DFT results

formula; symmetry; theory; mean atomic volume [A^3/atom]
ZnCa2Sr; P4mm; PET-OMAD-S (machine-learned potential); 34